Computed values

crystal & space group & case & functional & result & measured \\
\hline
HO₃V & Cc & - & HSE06 & theoretical least direct gap 2.51 eV & - \\
GeO₆Si₂ & C2 & - & r²SCAN & highest zone-centre line's slope with pressure -3.63 cm⁻¹ per GPa; highest zone-centre line's Grüneisen parameter -0.13; highest Raman-active line's slope with pressure -3.63 cm⁻¹ per GPa; least Grüneisen parameter of a zone-centre line above 50 cm⁻¹ -0.20; bulk modulus under hydrostatic pressure 41 GPa; highest vibration at Γ, without the longitudinal shift 1120 cm⁻¹ & - \\
Hf₂LiRe & Fm-3m & - & r²SCAN & volume 17.5 Å³ per atom & - \\
Li₂P₂ReRu & P-4m2 & - & r²SCAN & volume 15.5 Å³ per atom & - \\
F₃Gd & P6₃/mmc & - & r²SCAN & density 7.35 g/cm³; energy above competing phases 48 meV/atom; cohesive energy 6.03 eV/atom & F3Gd (Pnma): density = 7.05 g/cm³ \\
KZnHF2 & P4/mmm & - & r2SCAN+rVV10 & volume 12.3 Å³ per atom & - \\
NaAl6Ge & Cmcm & wavelength: 633, thickness: 10 & r2SCAN+rVV10, from the optical spectrum & plasma energy of the free electrons 6.30 eV & - \\
Cr₂NaO₈Y & I-4m2 & - & r2SCAN, with polar phonons by Feynman's polaron & mass of the electrons' large polaron 2.328 mₑ & - \\
F₇H₂Rb₃Zn₃ & Pmmm & - & the Bethe-Salpeter equation (on r2SCAN's bands) & binding energy of the lowest singlet exciton by the Bethe-Salpeter equation 0.904 eV; height of the first bright exciton above the lowest singlet 0.000 meV; separation of the lowest singlet from the first that isn't dark 0.000 meV; total oscillator strength of the first bright exciton 2.44 per nm³; best-polarised oscillator strength of the first bright exciton 7.3 per nm³; height of the lowest singlet exciton above the lowest triplet 518.0 meV & - \\
GaZn₈ & R-3m & - & r²SCAN & density 7.42 g/cm³; energy above competing phases 30 meV/atom; cohesive energy 1.59 eV/atom; states at Fermi level 0.19 per eV per atom & - \\
Pd2CuIn & I4/mmm & - & PBEsol & phonon-limited resistivity at 300 K along the best direction 2.37 μΩ cm; ratio of the highest to the lowest resistivity by direction 1.90; phonon-limited resistivity at 77 K by Ziman's formula 0.64 μΩ cm; rise of the phonon-limited resistivity with temperature at 300 K 0.35 % per K; Drude lifetime of the electrons at 300 K 29.5 fs; plasma energy in PBEsol 6.91 eV & - \\
Sr4As2O & I4/mmm & - & r²SCAN & formation energy -1.85 eV per atom & - \\
Al₃C₄HfSc & P6₃mc & - & r²SCAN & bulk modulus 189 GPa & - \\
LiS₂Sm & R-3m & - & r²SCAN & electronic permittivity by r2SCAN 5.55 & - \\
BiBrLi₂Se₂ & R3m & - & r²SCAN & volume 26.2 Å³ per atom & - \\
Al(SO4)(OH) & C2/c & - & r2SCAN+rVV10 & depth of the polar well 0.0 meV per atom; barrier to reversing the polarisation 0.0 meV per atom & - \\
In₂S₄Zn & P3m1 & - & evGW0 & theoretical band gap 1.61 eV & In2S4Zn (phase not stated): optical gap = 2.43 eV (powder, direct, hydrothermal microspheres, UV-Vis DRS Tauc plot) \\
Tl2HfSe3 & C2/m & - & r2SCAN+rVV10 & density 8.29 g/cm³; energy above competing phases 21 meV/atom; cohesive energy 4.26 eV/atom & - \\
Pd2HgP2S2 & P21/c & - & r2SCAN, of the electrons alone, at long wavelengths & birefringence 0.466; refractive index 3.343 & - \\
rhombohedral SnTe & - & - & r2SCAN+rVV10 & density 6.40 g/cm³; energy above competing phases -40 meV/atom; cohesive energy 3.27 eV/atom & SnTe (Fm-3m): cohesive energy = 568 kJ/mol, or 2.94 eV per atom (heats of formation); SnTe (cubic, Fm-3m): density = 6.45 g/cm³ \\
Cl₂CuO₂Sr₂ & I4/mmm & - & rev-vdW-DF2 & formation energy -2.30 eV per atom & - \\
IrMg₂Pt₂Zn & P4/mmm & - & r²SCAN & formation energy -0.63 eV per atom & - \\
cubic Ag₂O & - & - & r²SCAN & net magnetic moment 0.00 μB per atom & - \\
F₆InLiTl₂ & Fm-3m & - & HSE06 & theoretical band gap 5.28 eV & - \\